BaAl2Sb2O7 (space group R32) was studied in DFT (r2SCAN), where its net spin moment equals 0.00 μB/atom.